Al in Fm-3m, brittle cleavage along a (111) sheet of S solutes occupying Al lattice sites, S areal density 3.63 nm⁻², i.e. 1 per 4 in-plane primitive cells, uncharged cell, interlayer spacing 2.30 Å at the cut by PBEsol on rescaled r²SCAN geometries (remark: not checked against measurements) -> change in the rigid work of separation per S atom (from the pure crystal's) -0.86 eV, peak traction (in rigid separation, estimated at r2SCAN's peak opening) 9.43 GPa, relative change in the peak traction (from the pure crystal's, estimated at r2SCAN's peak opening) -22.4 %
Co in P63/mmc, brittle cleavage along a (0001) sheet of S solutes occupying Co lattice sites, S areal density 4.78 nm⁻², i.e. 1 per 4 in-plane primitive cells, uncharged cell, interlayer spacing 1.98 Å at the cut by r²SCAN+rVV10 on rescaled PBEsol geometries (remark: not checked against measurements) -> change in the rigid work of separation per S atom (from the pure crystal's) -1.72 eV, peak traction (in rigid separation, estimated at PBEsol's peak opening) 26.3 GPa, relative change in the peak traction (from the pure crystal's, estimated at PBEsol's peak opening) -28.8 %
Ru in P63/mmc, cleavage through a sheet of S on Ru sites in the (0001) plane, 3.95 S per nm² or 1 per 4 primitive cells of the plane, neutral cell, cut between atomic planes 2.13 Å apart by r²SCAN+rVV10 on r²SCAN geometries (remark: not checked against measurements) -> change in the rigid work of separation per S atom (from the pure crystal's) -2.44 eV, peak traction (in rigid separation, estimated at r2SCAN's peak opening) 31.8 GPa, relative change in the peak traction (from the pure crystal's, estimated at r2SCAN's peak opening) -24.3 %